Crystal & Symmetry & Case & Functional & Remark & Surface energy per unit area [J m⁻²] \\
\hline
KHfO$_{3}$ (1 1 0) surface & C2/c & thickness t = 7.7 Å & rMS-RPBEl & doubtful: it includes the strain energy of another functional's geometry & 0.27 \\
IrAg2Zn8 & Immm & (001) surface, 11.3 Å film & DFT-PBEsol & - & 1.12 \\